DFT results

With r2SCAN, we obtain for lanthanum at the coincidence-lattice interface of copper (111) with the (0001) face of β-phase Si3N4 (most stable solute position, Γ = 1/0.50 atoms/nm², 9:1 interface supercell, twisted by 0°, Si3N4 lattice strained -0.3% and -0.3%) (remark: an idealized interface, with no sites tried inside the Si3N4) a d_min(La-N) at the La solute of 2.55 Å, a d_min(La-Cu) at the La solute of 2.88 Å, a d_min(La-Si) at the La solute of 3.12 Å, a Bader charge of solute La of 1.76 e, a μ_Hirshfeld(La solute) of 0.00 μ_B and a Voronoi polyhedral volume of the La solute atom of 17.4 Å³.
With HSE06, we obtain for Bi on Ga's site in β-Ga2O3 in C2/m (charge +1, spin 1/2, on the Ga site with 6 O at a mean 2.00 Å, about Cs symmetry, nucleus: O with 2 Ga at 1.84 Å and 1 Bi at 2.14 Å, 2.14 Å from the atom with the most spin) a smallest-magnitude principal value of the ¹⁷O hyperfine tensor of -76.3 MHz, a ¹⁷O A-tensor eigenvalue of intermediate magnitude of -76.8 MHz, a largest-magnitude principal value of the ¹⁷O hyperfine tensor of -134 MHz and a core-polarisation term of the isotropic ¹⁷O HFCC of 14.6 MHz.
Calculations on the reaction B-N + HCl → B-Cl + H-N of one molecule with one B-N bond in amorphous sp²-BN (one bond chosen as representative, 1.44 Å long, coordination 3 N at the attacked B and 3 B at the leaving N, angles to the bond at that N 110° and 119°) with transition-state theory on r2SCAN+rVV10 (remark: not checked against measurements; the glass is a bond-switching model; may be several orders of magnitude too high; the highest of 2 saddles; a higher saddle may lie on the way; no tunnelling or back reaction) yield a log10 of the rate constant in s⁻¹ from the pre-reaction complex at 25 °C of -17.6 and a decadic logarithm of the rate in s⁻¹, normalised per bond, with the dissolved molecules in equilibrium with 1 bar of gas at 25 °C of -30.7.
With r2SCAN, we obtain for an O atom (neighbours Ga at 1.81 Å (which has 3 O), Ga at 1.88 Å (4 O), Zn at 1.98 Å (4 O); 2.61 Å from the defect) at an O vacancy holding two H (charge 0; as two H on metals; the missing O was bonded to 2 Ga and 1 Zn; nearest metals Ga at 1.8 Å, Ga at 1.9 Å, Zn at 2.5 Å, Ga at 2.6 Å and Zn at 3.2 Å) in non-crystalline In–Ga–Zn oxide with [In]:[Ga]:[Zn] = 1:3:6 (remark: not checked against measurements; a learned potential made the glass; with the core hole its sign may differ) an O 1s XPS binding energy shift (initial-state approximation) referenced to the mean of all O sites in the defect-free film of 0.11 eV and an O 1s BE shift (initial state only, same atom, defective minus pristine) of 0.29 eV.
Calculations on vanadium on the Ge site in zincblende GeSi (ordered model, q = -1, spin moment 2 μB) with PBEsol (partly with r2SCAN force constants) + T-matrix (remark: not checked against measurements; leaves out scattering by the defect's spin or reorientation; from a small supercell, whose images affect the defect strongly; the real, disordered material conducts heat much less well) yield a lowest resonance frequency of phonon scattering from scattering phase shifts, sharp and broad resonances alike of 2.7 THz.
Calculations on an Ir(Ga) center in hexagonal gallium nitride (charge +1, spin 1/2, about Cs symmetry, nucleus: Ga with 4 N at 1.94 to 1.98 Å, 3.26 Å from the atom with the most spin, mean of 2 alike) with HSE06 (remark: the isotropic part lacks core polarization) yield an A_iso(⁶⁹Ga) of 35.4 MHz and a ⁶⁹Ga anisotropic hyperfine parameter b (A∥ = a + 2b) of 2.67 MHz.
Calculations on an O atom (bonded to 4 In; 3.10 Å from the defect) at an O vacancy (charge 0; the missing O was bonded to 3 In; nearest metals In at 1.7 Å, In at 1.8 Å, In at 2.1 Å, In at 3.5 Å and In at 3.8 Å) in amorphous In-Zn-O with In:Zn = 5:1 with LAK on r2SCAN geometries (remark: such values missed their lab check; a learned potential made the glass; it may ionize in a larger cell) yield an electric quadrupole coupling constant C_Q of the O-17 nucleus of -2.28 MHz.
Calculations on a Ni(La) center in A-lanthanum oxide (charge -1, spin 1, about C3v symmetry, nucleus: Ni with 4 O at 2.00 to 2.03 Å, part of the defect and with the most spin) with PBEsol on HSE06 geometries yield a Voronoi atomic spin population ρ of 1.565 electrons.
Calculations on a single Mn adatom at an A step (with a square microfacet) of Os(0001) with transition-state theory on r2SCAN+rVV10 (remark: this method missed its lab check on barriers) yield a jump rate per path over the step edge to the lower terrace at 25 °C of 1.5e+08 s⁻¹, a jump rate per path over the step edge to the lower terrace at 100 °C of 1.1e+09 s⁻¹, a jump rate per path over the step edge to the lower terrace at 250 °C of 9.9e+09 s⁻¹ and a jump rate per path over the step edge to the lower terrace at 400 °C of 3.4e+10 s⁻¹.
Calculations on an O atom (bonded to 2 In and 2 Zn at 2.01 to 2.38 Å) in amorphous In-Zn oxide (In:Zn = 2:1) (defect-free, quenched sample 7) with LAK on r2SCAN geometries (remark: such values missed their lab check; a learned potential made the glass) yield an electric quadrupole coupling constant C_Q of the O-17 nucleus of 2.98 MHz.
Calculations on a free-standing [111] NW (diameter 2.15 nm) of Al3Sc (scandium trialuminide) in #221 (151 atoms/cell, cell formula Al113Sc38) with r2SCAN yield a proportion of bulk bonds up to 3.47 Å long missing from the unrelaxed as-cut structure of 13 % and a fraction of atoms with CN < CN_bulk in the ideal bulk-truncated structure of 44 %.
With r2SCAN, we obtain for an O atom (bonded to 3 Ga; 2.64 Å from the defect) at interstitial H (charge -1; as H on metal; nearest metals Ga at 1.6 Å, Zn at 1.9 Å, Ga at 3.0 Å, Ga at 3.2 Å and Ga at 3.2 Å) in amorphous Ga-Zn-O with Ga:Zn = 5:1 (remark: not checked against measurements; a learned potential made the glass; usually not the lowest form at this charge; without the cell's charged background, about 0.2 eV higher per unit of positive charge; with the core hole its sign may differ) an O 1s XPS binding energy shift (initial-state approximation) referenced to the mean of all O sites in the defect-free film of 0.41 eV and an O 1s BE shift (initial state only, same atom, defective minus pristine) of 0.19 eV.
Calculations on an atomic N adlayer on the stepped Rh(211) surface (N coverage of 9.9 atoms/nm²) with r2SCAN+rVV10 on rescaled rev-vdW-DF2 geometries (remark: the same calculation in rev-vdW-DF2 missed its lab check on pure metals; the slab may have a lower magnetic state; metastable, as a structure with two adatoms bonded lies lower) yield an average binding energy per N with μ_N = E(NH3, g) − (3/2) E(H2, g), negative if exothermic of 0.94 eV.
Calculations on a near-interface V_Al in a pseudomorphic Al0.5Ga0.5N/GaN(0001) heterostructure (1.6 Å into Al0.5Ga0.5N from interface 1, Ga-face (0001) GaN against Al0.5Ga0.5N, site bonded to 4 N) with HSE06 (remark: one site in one model; this method missed its lab check) yield an effective electron correlation energy, U_eff, of the defect in charge state -1 of 0.39 eV and an effective electron correlation energy, U_eff, of the defect in charge state -2 of 0.37 eV.
With B3LYP-D4/C-PCM, we obtain for the third transition state of the wet etch of SiO2 by aqueous F⁻, for cleavage of the Si-O bond of the cluster SiF3-OSi(OH)3 (4 further explicit waters, etchant at 1 mol/L, associative path; at this point: 2 H transfers) a Si–O(leaving group) distance of 1.737 Å and a magnitude of the imaginary frequency ν‡ of 790 cm-1.
Calculations on the gas-phase oxidative addition of Si2H6 to RuH2(PF3)3 to form RuH2(SiH3)2(PF3)3 with transition-state theory with Eckart tunneling on ωB97M-V//ωB97X-D3(BJ) (remark: this method missed its lab check on rates; overstated, as the saddle lies below the reactants; may be far slower at low pressure) yield a log10(k∞/cm³ molecule⁻¹ s⁻¹) at 100 °C of -12.8, a log10(k∞/cm³ molecule⁻¹ s⁻¹) at 200 °C of -13.3, a log10(k∞/cm³ molecule⁻¹ s⁻¹) at 300 °C of -13.7 and a log10(k∞/cm³ molecule⁻¹ s⁻¹) at 400 °C of -13.9.